First-principles data

1. In2GaAs3 (indium gallium arsenide) (space group P3m1, #156), +4.5% biaxial strain in the (0001) plane: PBEsol minimum optical phonon frequency ω_min at the Γ point (imaginary modes negative) 39.11 cm-1
2. MnCuTe2 (manganese copper telluride) (space group P-3m1, #164), +4.5% shear strain between [11-20] and [0001]: PBEsol DOS near EF (about ±0.2 eV) 0.495 states/eV per atom, average band velocity magnitude at EF 4.710 10⁵ m/s, DOS spin polarization near EF 18.21 %, highest spin magnetic moment among all atomic sites 3.719 Bohr magnetons
3. ordered Ge0.2Si0.8C (space group P3m1, #156): PET-OMAD-S (machine-learned potential) V/N 11 Å^3/atom
4. Bi2Sb2Se3STe2 (space group R3m): PBEsol+D3(BJ) direction-averaged hole mass mh (harmonic mean) 0.134 m0